Crystal	Functional	Remark	log10 of the forward rate constant in s⁻¹ at 200 °C	log10 of the forward rate constant in s⁻¹ at 300 °C	log10 of the forward rate constant in s⁻¹ at 400 °C	Common logarithm of the rate constant of the back reaction in s⁻¹ per site, at 300 °C and unit coverages
CH2CH(ads) → C2H2(ads) + H(ads) on the Ru(0001) surface	harmonic transition-state theory on optB88-vdW//rev-vdW-DF2	the same calculation in rev-vdW-DF2 missed its lab check on barriers	9.4	10.1	10.5	5.2